Calculated properties

1. Sr2AuSb2 in C2/m, no. 12: DFT-HSE06 calculated energy gap 0.00 eV
2. AuInO2 in R-3m, no. 166: DFT-HSE06 calculated energy gap 1.04 eV
3. Cs4PCl in R-3m, no. 166: r²SCAN+rVV10 calculated energy gap 0.17 eV
4. BeGeSb2 in I-42d, no. 122: GW (G₀W₀@HSE06) calculated energy gap 0.80 eV
5. Na4SnS4 in P-421c: DFT-HSE06 calculated energy gap 3.20 eV; vs expt.: Na4SnS4 (tetragonal, second modification): band gap = 3.25 eV
6. CaPtPb in Pnma, no. 62: DFT-HSE06 calculated energy gap 0.00 eV
7. SrN2 in P42/mnm, no. 136: DFT-HSE06 calculated energy gap 1.31 eV
8. EuI2F in P63/mmc, no. 194: DFT-HSE06 calculated energy gap 0.00 eV
9. Zr6CuO in P-1, no. 2: DFT-r2SCAN calculated energy gap 0.00 eV
10. Ag2CrV2Te6 in C2/m, no. 12: DFT-HSE06 calculated energy gap 0.00 eV
11. CrFe2As6 in P2/m: DFT-HSE06 calculated energy gap 0.00 eV
12. NaGdPd2F8 in I422: DFT-HSE06 calculated energy gap 3.35 eV
13. FeSbSe in P21/c, no. 14: GW (G₀W₀@r²SCAN) calculated energy gap 0.78 eV
14. ordered Rb0.5Na0.5I in R-3m, no. 166: DFT-HSE06 calculated energy gap 4.74 eV
15. NbIrSe4 in Cm, no. 8: DFT-HSE06 calculated energy gap 0.69 eV
16. CeB12H12 in P31c, no. 159: DFT-HSE06 calculated energy gap 1.09 eV
17. TiFe2Pt in P4/mmm, no. 123: DFT-HSE06 calculated energy gap 0.00 eV
18. FrAuPaTe3 in Cmcm: DFT-HSE06 calculated energy gap 1.65 eV
19. Ba4SbPCl2 in P2/m, no. 10: r²SCAN+rVV10 calculated energy gap 0.96 eV
20. CrMn4Co10Si5 in R-3m, no. 166: DFT-r2SCAN calculated energy gap 0.00 eV
21. KBr·H2O in Pmma, no. 51: r²SCAN+rVV10 calculated energy gap 4.95 eV
22. C9H10NO9Tb in P-1, no. 2: r²SCAN+rVV10 (remark: 4f levels left out) calculated energy gap 2.95 eV
23. Tl6Fe3Br14 in P1, no. 1: r²SCAN+U+rVV10 calculated energy gap 1.32 eV
24. KSnBrF2 in P21/m, no. 11: r²SCAN+rVV10 calculated energy gap 3.88 eV